Computed values

Calculations on a chemically disordered alloy of ZnSn0.5Si0.5As2 (I-42d) with HSE06 yield a calculated bowing parameter b of the energy gap of 0.50 eV.
Calculations on a chemically disordered alloy of CuGa0.75B0.25Se2 (I-42d) with HSE06 yield a calculated bowing parameter b of the energy gap of 0.91 eV.